DFT results

Formula & Symmetry & Case & Theory & Result \\
\hline
HgSnZn$_2$Te$_4$ & C2/m, #12 & - & PET-OMAD-S (machine-learned potential) & average volume per atom 25.6 Å^3/atom \\
Y$_2$ScGaN$_4$ & Cmmm, #65 & in the Y$_2$ScInN$_4$ lattice & PBEsol & G$_{Hill}$ 69.14 GPa; VRH-averaged elastic modulus E 178.8 GPa; Poisson's ratio (Hill) 0.293; longitudinal sound velocity v$_l$ (polycrystalline) 6.561 km s⁻¹; transverse acoustic velocity v$_T$ in polycrystalline form 3.550 km s⁻¹ \\